First-principles data

Formula & Space group & Case & Functional & Maximum atomic displacement in the host lattice [Å] \\
\hline
stannite Cu2HgGeTe4 & I-42m & neutral H interstitial, 32-atom cell & DFT-PBEsol & 0.391 \\
Bi$_2$PdLa & C2/m, no. 12 & neutral point defect La$_{i}$, 32-atom cell & DFT-PBEsol & 3.837 \\
AgMo$_7$ & P4/mmm, no. 123 & neutral point defect Mo$_{Ag}$, 32-atom cell & DFT-r2SCAN & 0.079 \\
FeLaBaO$_4$ & I4mm, no. 107 & neutral point defect V$_{La}$, 35-atom cell & DFT-r2SCAN & 0.911 \\
Ga$_3$CaBa$_3$ & P6$_3$/mmc, no. 194 & neutral point defect Ga$_{i}$, 42-atom cell & DFT-r2SCAN & 1.126 \\
ordered Ba$_{0.5}$Sr$_{0.5}$Mg$_2$ & F$\bar{4}$3m, no. 216 & neutral point defect H$_{i}$, 24-atom cell & DFT-r2SCAN & 0.099 \\
Ge3Si5C6 & Cm & neutral Si vacancy (site 4 of 5), 42-atom cell & DFT-r2SCAN & 0.590 \\
ZnMnAsO & P4mm & neutral As interstitial, 32-atom cell & DFT-r2SCAN & 0.291 \\